Simulation summary

Compound  Symmetry  Method  Result
Ba2Pd6AlB  R-3m  DFT (r2SCAN)  mean atoms-in-molecules (AIM) basin volume for Ba 24.3 Å3; mean atoms-in-molecules (AIM) basin volume for Pd 21.6 Å3; mean atoms-in-molecules (AIM) basin volume for Al 10.2 Å3; mean atoms-in-molecules (AIM) basin volume for B 7.6 Å3
Cs3Hg2NiF9  P-3m1  r2SCAN+U  mean atoms-in-molecules (AIM) basin volume for Cs 30.9 Å3; mean atoms-in-molecules (AIM) basin volume for Hg 17.4 Å3; mean atoms-in-molecules (AIM) basin volume for Ni 8.9 Å3; mean atoms-in-molecules (AIM) basin volume for F 13.9 Å3
monoclinic ordered Rb₁.₅Li₀.₅ThTe₃  C2/m  r2SCAN+rVV10  mean atoms-in-molecules (AIM) basin volume for Rb 30.0 Å3; mean atoms-in-molecules (AIM) basin volume for Li 4.8 Å3; mean atoms-in-molecules (AIM) basin volume for Th 24.2 Å3; mean atoms-in-molecules (AIM) basin volume for Te 52.9 Å3
orthorhombic Sb₂S₃  -  r2SCAN+rVV10  mean atoms-in-molecules (AIM) basin volume for Sb 21.9 Å3; mean atoms-in-molecules (AIM) basin volume for S 26.6 Å3
monoclinic MoSrBa₂O₆  P2₁/c  DFT (r2SCAN)  mean atoms-in-molecules (AIM) basin volume for Ba 23.7 Å3; mean atoms-in-molecules (AIM) basin volume for Sr 15.5 Å3; mean atoms-in-molecules (AIM) basin volume for Mo 8.4 Å3; mean atoms-in-molecules (AIM) basin volume for O 14.4 Å3
orthorhombic AlScB₄  Cmmm  DFT (r2SCAN)  mean atoms-in-molecules (AIM) basin volume for Sc 9.7 Å3; mean atoms-in-molecules (AIM) basin volume for Al 4.2 Å3; mean atoms-in-molecules (AIM) basin volume for B 10.5 Å3
NaLiIrCl6  P-31c  DFT (r2SCAN)  mean atoms-in-molecules (AIM) basin volume for Na 9.4 Å3; mean atoms-in-molecules (AIM) basin volume for Li 3.6 Å3; mean atoms-in-molecules (AIM) basin volume for Ir 14.1 Å3; mean atoms-in-molecules (AIM) basin volume for Cl 29.6 Å3
hexagonal Zn₂YBaGe₂  P6₃/mmc  DFT (r2SCAN)  mean atoms-in-molecules (AIM) basin volume for Ba 29.1 Å3; mean atoms-in-molecules (AIM) basin volume for Y 16.5 Å3; mean atoms-in-molecules (AIM) basin volume for Zn 19.8 Å3; mean atoms-in-molecules (AIM) basin volume for Ge 28.2 Å3
HgVO3  P-1  r2SCAN+rVV10  mean atoms-in-molecules (AIM) basin volume for Hg 21.9 Å3; mean atoms-in-molecules (AIM) basin volume for V 6.9 Å3; mean atoms-in-molecules (AIM) basin volume for O 13.8 Å3
tetragonal AuFeV  I4mm  DFT (r2SCAN)  mean atoms-in-molecules (AIM) basin volume for V 10.5 Å3; mean atoms-in-molecules (AIM) basin volume for Fe 12.8 Å3; mean atoms-in-molecules (AIM) basin volume for Au 20.5 Å3
Ca3Zn2P4  C2/m  DFT (r2SCAN)  mean atoms-in-molecules (AIM) basin volume for Ca 13.5 Å3; mean atoms-in-molecules (AIM) basin volume for Zn 14.2 Å3; mean atoms-in-molecules (AIM) basin volume for P 28.4 Å3
monoclinic In₂Pt₃Sc₂  C2/m  DFT (r2SCAN)  mean atoms-in-molecules (AIM) basin volume for Sc 11.2 Å3; mean atoms-in-molecules (AIM) basin volume for Pt 26.8 Å3; mean atoms-in-molecules (AIM) basin volume for In 17.7 Å3